First-principles data

| Crystal | Symmetry | Case | Theory | Result |
|---|---|---|---|---|
| NbAsP | Cm, monoclinic | at 8 GPa | GGA-PBEsol | longest distance from Nb to its first shell of neighbours 3.241 Å; change in volume -4.707 % |
| TaNb$_{3}$P$_{4}$ | C2, monoclinic | -1.5% biaxial strain in the (001) plane | GGA-PBEsol | longest distance from Nb to its first shell of neighbours 2.532 Å; strain normal to the (001) plane 0.654 % |